First-principles data

wurtzite gallium(III) nitride in P63mc, no. 186, point defect Nb(Ga), charge q = 0, electron spin 1, symmetry ≈ C_3v by DFT-HSE06 => total gallium spin population 0.17 electrons, total nitrogen spin population 0.32 electrons, total niobium spin population 1.51 electrons
β-Ga2O3 in C2/m, Os on Ga's site, charge +2, spin 3/2, on the Ga site with 6 O at a mean 2.00 Å, about Cs symmetry by r²SCAN on HSE06 geometries => total gallium spin population 0.08 electrons, total oxygen spin population 0.93 electrons, total osmium spin population 1.99 electrons
zinc-blende gallium(III) phosphide in F-43m, no. 216, point defect Mn(Ga), charge q = 0, electron spin 2, symmetry ≈ C_3v by r²SCAN on HSE06 geometries => total gallium spin population 0.14 electrons, total manganese spin population 4.23 electrons, total phosphorus spin population -0.37 electrons